Bi$_2$O$_5$Te (space group No. 39), Hf$_{\mathrm{Bi}}$ (3-fold site), 1 out of 8 by r²SCAN+D3(BJ)-ATM => substitution energy -4.97 eV
As$_5$Ga$_2$In$_4$Sb (space group No. 3), Zn$_{\mathrm{In}}$, 1 out of 8 by PET-MAD-S 1.6+D3(BJ) (machine-learned potential) => substitution energy 0.35 eV
Ga$_{12}$Gd$_4$Pd (space group No. 229), Sn$_{\mathrm{Ga}}$ (9-fold site), 1 out of 24 by DFT (r2SCAN) (remark: doubtful: it includes the strain energy of another functional's geometry) => substitution energy 0.46 eV
Al$_7$Ti (space group No. 12), Ta$_{\mathrm{Ti}}$, 1 out of 9 by DFT (r2SCAN) => substitution energy 0.21 eV